Within r2SCAN, Cd6Te5S (P-42_1m, #113) is found to have an electronic permittivity by r2SCAN of 7.24.

CaAl2SiO4(OH)4 (I41/a) was studied in r2SCAN, where its electronic permittivity by r2SCAN equals 2.75.

Within r2SCAN, CsGaSe2 (C2/c, #15) is found to have an electronic permittivity by r2SCAN of 3.99.

Within r2SCAN, BaHfSe3 (Pnma, #62) is found to have an electronic permittivity by r2SCAN of 8.51.